DFT results

r2SCAN+rVV10 gives Ru(EtCp)2 adsorbed on hydroxylated monoclinic HfO2(-111), with 2.3 terminal OH, 2.3 bridging OH and 2.3 H2O per nm² (coverage 0.76 per nm², intact) an E_def,surf of 0.05 eV, an adsorbate contribution to the deformation energy of 0.01 eV, an adsorbate-surface interaction energy E_int at the adsorbed geometry of -1.00 eV and an Ec^nl contribution to E_ads of -0.62 eV.